Computed values

Formula	Case	Functional	Remark	Result
non-crystalline Ga2O3	Ga atom (bonded to 4 O at 1.80 to 1.89 Å) (the lower in coupling of 2 such), quenched, defect-free, sample ID 7	r2SCAN	such values missed their lab check; a learned potential made the glass	NQCC C_Q for Ga-71 -17.2 MHz; EFG asymmetry parameter η 0.44
a-In-Ga-O (cation ratio In:Ga = 1:5)	Ga atom (bonded to 4 O and 1 H; to 5 O without the defect; 1.88 Å from the defect) at an O vacancy holding one H (charge +1; as H on metal; the missing O was bonded to 4 Ga; nearest metals Ga at 1.9 Å, Ga at 2.1 Å, Ga at 2.5 Å, Ga at 2.7 Å and Ga at 3.0 Å)	HSE06 on r2SCAN geometries	such values missed their lab check; a learned potential made the glass; the structure isn't a minimum in HSE06; includes a lasting rearrangement of the glass; the sign means little, as η is near 1	NQCC C_Q for Ga-71 11.0 MHz
a-Ga-Zn-O (cation ratio Ga:Zn = 5:1)	Ga atom (bonded to 5 O; 3.97 Å from the defect) at an O vacancy (charge +2; the missing O was bonded to 3 Ga; nearest metals Ga at 1.9 Å, Ga at 2.6 Å, Ga at 2.8 Å, Ga at 3.0 Å and Ga at 3.0 Å)	HSE06 on r2SCAN geometries	such values missed their lab check; a learned potential made the glass; includes a lasting rearrangement of the glass	NQCC C_Q for Ga-71 -16.3 MHz
a-In–Ga–Zn–O with cation ratio In:Ga:Zn = 1:4:1	Ga atom (with a share of the trapped electrons; neighbours O at 1.94, 1.94, 1.95 and 2.22 Å; nearest metal Ga at 2.42 Å; 1.72 Å from the defect) at an O vacancy (charge 0; the missing O was bonded to 3 Ga; nearest metals Ga at 1.2 Å, Ga at 1.7 Å, Ga at 3.0 Å, Zn at 3.1 Å and Ga at 3.5 Å)	LAK on r2SCAN geometries	such values missed their lab check; a learned potential made the glass	NQCC C_Q for Ga-71 -19.9 MHz; EFG asymmetry parameter η 0.28
amorphous Ga-Zn oxide (Ga:Zn = 2:1)	Ga atom (bonded to 4 O; 3.52 Å from the defect) at an O vacancy (charge 0; the missing O was bonded to 2 Ga and 2 Zn; nearest metals Zn at 2.1 Å, Ga at 2.2 Å, Ga at 2.2 Å, Zn at 2.3 Å and Ga at 3.5 Å)	LAK on r2SCAN geometries	such values missed their lab check; a learned potential made the glass	NQCC C_Q for Ga-71 7.4 MHz
a-In-Ga-O (cation ratio In:Ga = 1:2)	Ga atom (neighbours O at 1.85, 1.89 and 1.94 Å; H at 1.56 Å; nearest metal In at 3.02 Å; 1.56 Å from the defect) at an O vacancy holding one H (charge +1; as H on metal; the missing O was bonded to 3 Ga; nearest metals Ga at 1.6 Å, Ga at 2.8 Å, Ga at 2.9 Å, In at 3.1 Å and Ga at 3.5 Å)	r2SCAN	such values missed their lab check; a learned potential made the glass	NQCC C_Q for Ga-71 30.0 MHz; EFG asymmetry parameter η 0.73
amorphous In-Ga-Zn oxide (In:Ga:Zn = 2:3:1)	Ga atom (bonded to 4 O at 1.81 to 1.89 Å), defect-free, quenched sample 5	r2SCAN	such values missed their lab check; a learned potential made the glass; the sign means little, as η is near 1	NQCC C_Q for Ga-71 21.1 MHz; EFG asymmetry parameter η 0.93
a-In-Ga-O (cation ratio In:Ga = 2:1)	Ga atom (bonded to 6 O; 2.40 Å from the defect) at interstitial H (charge +1; as a hydroxyl; nearest metals Ga at 2.4 Å, Ga at 2.4 Å, Ga at 2.4 Å, In at 2.8 Å and In at 2.9 Å)	LAK on r2SCAN geometries	such values missed their lab check; a learned potential made the glass	NQCC C_Q for Ga-71 11.7 MHz
amorphous Ga-Zn oxide (Ga:Zn = 1:1)	Ga atom (bonded to 4 O; 2.06 Å from the defect) at an O vacancy (charge 0; the missing O was bonded to 3 Ga; nearest metals Ga at 1.5 Å, Ga at 1.9 Å, Ga at 2.1 Å, Zn at 3.2 Å and Zn at 3.6 Å)	LAK on r2SCAN geometries	such values missed their lab check; a learned potential made the glass; includes a lasting rearrangement of the glass	NQCC C_Q for Ga-71 -13.8 MHz
a-In–Ga–Zn–O with cation ratio In:Ga:Zn = 2:1:1	Ga atom (bonded to 5 O; 3.94 Å from the defect) at an O vacancy (charge 0; the missing O was bonded to 2 In, 1 Ga and 1 Zn; nearest metals Ga at 2.2 Å, Zn at 2.2 Å, In at 2.3 Å, In at 2.6 Å and In at 3.0 Å)	LAK on r2SCAN geometries	such values missed their lab check; a learned potential made the glass; includes a lasting rearrangement of the glass	NQCC C_Q for Ga-71 9.7 MHz
a-In–Ga–Zn–O with cation ratio In:Ga:Zn = 3:2:1	Ga atom (bonded to 4 O at 1.82 to 1.83 Å), quenched, defect-free, sample ID 5	r2SCAN	such values missed their lab check; a learned potential made the glass	NQCC C_Q for Ga-71 7.9 MHz; EFG asymmetry parameter η 0.07
amorphous In-Ga-Zn oxide (In:Ga:Zn = 3:1:1)	Ga atom (bonded to 4 O; 2.57 Å from the defect) at interstitial H (charge +1; as a hydroxyl; nearest metals In at 2.5 Å, Ga at 2.6 Å, In at 2.7 Å, In at 2.7 Å and In at 2.7 Å)	r2SCAN	such values missed their lab check; a learned potential made the glass	NQCC C_Q for Ga-71 -10.4 MHz; EFG asymmetry parameter η 0.06